Calculated properties

| crystal | symmetry | case | theory | remark | result |
|---|---|---|---|---|---|
| cubic AsGa | - | (Zn_Ga–V_Ga) defect complex, total magnetization (μB): 1 for q = -1, 0 for q = -2 | HSE06 | the same atoms are lower as another defect; the spin is unsure; the pair isn't bound at some charges; such values missed their lab check | effective harmonic phonon energy of the q = -1 potential energy curve in the -1/-2 configuration coordinate diagram 11 meV; E_rel (q = -2, from the q = -1 geometry) 0.21 eV; dimensionless Huang–Rhys coupling constant S for the defect relaxing in charge state -2 from its charge -1 geometry 17; effective harmonic phonon energy of the q = -2 potential energy curve in the -1/-2 configuration coordinate diagram 12 meV; PL band width W(0 K) for electron capture by the -1 state 0.13 eV |
| rutile GeO₂ | - | Hg_Ge, total magnetization (μB): 1 for q = +1, 2 for q = 0 | r2SCAN | one charge would lose its carrier to a band; such values missed their lab check | effective harmonic phonon energy of the q = +1 potential energy curve in the +1/0 configuration coordinate diagram 53 meV; E_rel (q = 0, from the q = +1 geometry) 0.76 eV; dimensionless Huang–Rhys coupling constant S for the defect relaxing in charge state 0 from its charge +1 geometry 11; effective harmonic phonon energy of the q = 0 potential energy curve in the +1/0 configuration coordinate diagram 58 meV; PL band width W(0 K) for electron capture by the +1 state 0.58 eV |
| bixbyite In₂O₃ | Ia3̄ | Os_In, In site with 6 O ligands, mean bond length 2.18 Å, net spin moment 2 μB when the charge is +3 and 3 μB when it is +2, metastable geometry at charge +3 | r2SCAN | one charge would lose its carrier to a band; such values missed their lab check | effective harmonic phonon energy of the q = +3 potential energy curve in the +3/+2 configuration coordinate diagram 37 meV; E_rel (q = +2, from the q = +3 geometry) 0.70 eV; dimensionless Huang–Rhys coupling constant S for the defect relaxing in charge state +2 from its charge +3 geometry 15; effective harmonic phonon energy of the q = +2 potential energy curve in the +3/+2 configuration coordinate diagram 40 meV; PL band width W(0 K) for electron capture by the +3 state 0.45 eV |
| cubic Y2O3 | Ia-3 | vacancy of Y, on the Y site with 6 O neighbours at a mean 2.28 Å, net spin 2 μB at charge +1 and 1 μB at charge 0 | r2SCAN | such values missed their lab check | effective harmonic phonon energy of the q = +1 potential energy curve in the +1/0 configuration coordinate diagram 38 meV; E_rel (q = 0, from the q = +1 geometry) 0.58 eV; dimensionless Huang–Rhys coupling constant S for the defect relaxing in charge state 0 from its charge +1 geometry 11; effective harmonic phonon energy of the q = 0 potential energy curve in the +1/0 configuration coordinate diagram 42 meV; PL band width W(0 K) for electron capture by the +1 state 0.44 eV |
| α-quartz O₂Si | - | (Ga_Si–Zr_Si) defect complex, spin-polarized, total moment 2 μB at charge state +1 and 1 μB at charge state 0, not the lowest-energy structure but a metastable one at charge state 0 | HISS | it has rearranged away from the named sites; the same atoms are lower as another defect; one vibration describes it poorly; such values missed their lab check | effective harmonic phonon energy of the q = +1 potential energy curve in the +1/0 configuration coordinate diagram 32 meV; dimensionless Huang–Rhys coupling constant S for the defect relaxing in charge state 0 from its charge +1 geometry 75; effective harmonic phonon energy of the q = 0 potential energy curve in the +1/0 configuration coordinate diagram 33 meV |
| HfO₄Si | I4₁/amd | Si_Hf, total magnetization (μB): 2 for q = +2, 1 for q = +1 | r2SCAN | the same atoms are lower as another defect; one charge would lose its carrier to a band; such values missed their lab check | effective harmonic phonon energy of the q = +2 potential energy curve in the +2/+1 configuration coordinate diagram 15 meV; E_rel (q = +1, from the q = +2 geometry) 0.49 eV; dimensionless Huang–Rhys coupling constant S for the defect relaxing in charge state +1 from its charge +2 geometry 12; effective harmonic phonon energy of the q = +1 potential energy curve in the +2/+1 configuration coordinate diagram 22 meV; PL band width W(0 K) for electron capture by the +2 state 0.43 eV |
| HfO2 | Pca21 | La on Hf's site, net spin 1 μB at charge 0 and 0 μB at charge -1 | HSE06 | the same atoms are lower as another defect; such values missed their lab check | effective harmonic phonon energy of the q = 0 potential energy curve in the 0/-1 configuration coordinate diagram 28 meV; E_rel (q = -1, from the q = 0 geometry) 1.55 eV; dimensionless Huang–Rhys coupling constant S for the defect relaxing in charge state -1 from its charge 0 geometry 44; effective harmonic phonon energy of the q = -1 potential energy curve in the 0/-1 configuration coordinate diagram 31 meV; PL band width W(0 K) for electron capture by the 0 state 0.63 eV |
| beta-N₄Si₃ | - | (Mg_Si–Ti_Si) defect complex, spin-polarized, total moment 0 μB at charge state 0 and 1 μB at charge state -1, not the lowest-energy structure but a metastable one at charge state -1 | HISS | one vibration describes it poorly; such values missed their lab check | effective harmonic phonon energy of the q = 0 potential energy curve in the 0/-1 configuration coordinate diagram 99 meV; dimensionless Huang–Rhys coupling constant S for the defect relaxing in charge state -1 from its charge 0 geometry 84; effective harmonic phonon energy of the q = -1 potential energy curve in the 0/-1 configuration coordinate diagram 38 meV |
| wurtzite GaN | P6₃mc | (Fᵢ–Hᵢ) defect complex, total magnetization (μB): 0 for q = +2, 1 for q = +1 | HSE06 | the same atoms are lower as another defect; it has rearranged away from the named sites; one vibration describes it poorly; such values missed their lab check | effective harmonic phonon energy of the q = +2 potential energy curve in the +2/+1 configuration coordinate diagram 48 meV; effective harmonic phonon energy of the q = +1 potential energy curve in the +2/+1 configuration coordinate diagram 32 meV |
| rhombohedral perovskite AlLaO₃ | - | V_Al, total magnetization (μB): 3 for q = +2, 2 for q = +1 | r2SCAN | the same atoms are lower as another defect; the spin is unsure; such values missed their lab check | effective harmonic phonon energy of the q = +2 potential energy curve in the +2/+1 configuration coordinate diagram 17 meV; E_rel (q = +1, from the q = +2 geometry) 0.83 eV; dimensionless Huang–Rhys coupling constant S for the defect relaxing in charge state +1 from its charge +2 geometry 23; effective harmonic phonon energy of the q = +1 potential energy curve in the +2/+1 configuration coordinate diagram 27 meV; PL band width W(0 K) for electron capture by the +2 state 0.44 eV |
| m-O₂Zr | - | Cᵢ, spin-polarized, total moment 1 μB at charge state +3 and 0 μB at charge state +2, not the lowest-energy structure but a metastable one at charge state +3 | r2SCAN | one charge is never the lowest (negative U); such values missed their lab check | effective harmonic phonon energy of the q = +3 potential energy curve in the +3/+2 configuration coordinate diagram 39 meV; E_rel (q = +2, from the q = +3 geometry) 1.41 eV; dimensionless Huang–Rhys coupling constant S for the defect relaxing in charge state +2 from its charge +3 geometry 27; effective harmonic phonon energy of the q = +2 potential energy curve in the +3/+2 configuration coordinate diagram 48 meV; PL band width W(0 K) for electron capture by the +3 state 0.66 eV |
| InGaZnO4 | P2/m | Al on Ga's site next to interstitial O, with its cations ordered, net spin 0 μB at charge +2 and 1 μB at charge +1 | HISS | one vibration describes it poorly; such values missed their lab check | effective harmonic phonon energy of the q = +2 potential energy curve in the +2/+1 configuration coordinate diagram 47 meV; effective harmonic phonon energy of the q = +1 potential energy curve in the +2/+1 configuration coordinate diagram 33 meV |
| diamond cubic Si | - | (Al_Si–B_Si) defect complex, total magnetization (μB): 0 for q = 0, 1 for q = -1 | HISS | such values missed their lab check | effective harmonic phonon energy of the q = 0 potential energy curve in the 0/-1 configuration coordinate diagram 19 meV; E_rel (q = -1, from the q = 0 geometry) 0.49 eV; dimensionless Huang–Rhys coupling constant S for the defect relaxing in charge state -1 from its charge 0 geometry 15; effective harmonic phonon energy of the q = -1 potential energy curve in the 0/-1 configuration coordinate diagram 32 meV; PL band width W(0 K) for electron capture by the 0 state 0.23 eV |
| monoclinic Ga₂O₃ | - | (Hᵢ–Oᵢ) defect complex, spin-polarized, total moment 1 μB at charge state 0 and 0 μB at charge state -1, not the lowest-energy structure but a metastable one at charge state 0 | r2SCAN | one charge is never the lowest (negative U); such values missed their lab check | effective harmonic phonon energy of the q = 0 potential energy curve in the 0/-1 configuration coordinate diagram 22 meV; E_rel (q = -1, from the q = 0 geometry) 2.11 eV; dimensionless Huang–Rhys coupling constant S for the defect relaxing in charge state -1 from its charge 0 geometry 58; effective harmonic phonon energy of the q = -1 potential energy curve in the 0/-1 configuration coordinate diagram 33 meV |